DFT results

- CaB2SiO6 in R-3, #148: AK13 m_h* (harmonic average over directions) 3.102 m0